Al on Mg's site next to a vacancy of Mg in MgO (space group Fm-3m) (in its lowest form at each charge) was studied in DFT-HSE06 (remark: not checked against measurements), where its V_rel (q = +1, EF = VBM) equals -2.0 Å³ and its defect relaxation volume in charge state +1 at EF = E_CBM equals 8.4 Å³.

The lanthanum–hydrogen complex (La_Zr–H_i) in monoclinic zirconia (most stable geometry for each charge state) was studied in DFT-r2SCAN (remark: not checked against measurements), where its defect relaxation volume for q = 0 equals 17.2 Å³, its strain derivative of the formation energy in charge state 0 under tensile biaxial strain in the (001) plane equals -271 meV/% and its ∂E_form/∂ε for [100] uniaxial loading with free lateral relaxation, tensile strain positive, charge 0 equals -109 meV/%.

Within DFT-HSE06, the calcium–chlorine complex (Ca_Al–Cl_O) in α-alumina (space group R-3c) (most stable geometry for each charge state) (remark: not checked against measurements) is found to have a V_rel (q = +2, EF = VBM) of 24.4 Å³ and a defect relaxation volume in charge state +2 at EF = E_CBM of 40.8 Å³.

Within DFT-r2SCAN, the carbon–tantalum complex (C_O–Ta_Hf) in m-hafnium oxide (most stable geometry for each charge state) (remark: not checked against measurements) is found to have a V_rel (q = -1, EF = VBM) of 3.3 Å³, a defect relaxation volume in charge state -1 at EF = E_CBM of 2.5 Å³, a ∂E^f/∂ε_biax, (001) plane, tensile ε > 0, q = -1, EF = VBM of -20 meV/% and a slope of defect formation energy vs. tensile strain, uniaxial stress along [100], charge -1, Fermi level at the valence band edge of -56 meV/%.

N on O's site next to Y on Hf's site in HfSiO4 (space group I41/amd) (in its lowest form at each charge) was studied in DFT-r2SCAN (remark: the pair may not be bound; not checked against measurements), where its V_rel (q = -1, EF = VBM) equals 11.7 Å³ and its defect relaxation volume in charge state -1 at EF = E_CBM equals 7.7 Å³.

Within DD-r2SCAN, the aluminum–boron complex (Al_Si–B_C) in beta-silicon carbide (most stable geometry for each charge state) (remark: not checked against measurements) is found to have a defect relaxation volume for q = 0 of 8.4 Å³, a strain derivative of the formation energy in charge state 0 under tensile biaxial strain in the (001) plane of -165 meV/%, a minimum ∂E_form/∂ε over orientations, uniaxial tension along [110] with lateral relaxation, charge state 0 of -134 meV/% and a strain sensitivity of the defect formation energy under [110] uniaxial tensile stress, signed maximum over orientations (q = 0) of -41 meV/%.

Within DFT-r2SCAN, Se on As's site next to a vacancy of Ga in zinc-blende GaAs (space group F-43m) (in its lowest form at each charge) is found to have a V_rel (q = -2, EF = VBM) of -12.7 Å³, a defect relaxation volume in charge state -2 at EF = E_CBM of -48.1 Å³, a ∂E^f/∂ε_biax, (001) plane, tensile ε > 0, q = -2, EF = VBM of 66 meV/%, a minimum ∂E_form/∂ε over orientations, uniaxial tension along [110] with lateral relaxation, charge state -2, Fermi level at Ev of 31 meV/% and an upper limit over orientations of the formation energy vs. tensile strain slope, uniaxial stress along [110], charge -2, Fermi energy at the valence band edge of 34 meV/%.